Simulation summary

crystal & symmetry & system & method & surface energy [J/m2] \\
\hline
trilithium antimonide & Fm-3m, #225 & (110) surface plane, 9.3 Å film & PET-OMat-S (machine-learned potential) & 0.53 \\